Computed values

With HSE06 on r2SCAN geometries, we obtain for an O atom (bonded to 3 In and 1 Zn; 3.95 Å from the defect) at interstitial H (charge -1; as H on metal; nearest metals Ga at 1.6 Å, Ga at 2.5 Å, In at 2.7 Å, Ga at 3.2 Å and Ga at 3.8 Å) in low-density amorphous structure of InGaZnO<sub>4</sub> at 5.24 grams per cubic centimetre (remark: such values missed their lab check; a learned potential made the glass; usually not the lowest form at this charge) a ¹⁷O quadrupole coupling C_Q (eQV_zz/h) of -2.82 MHz.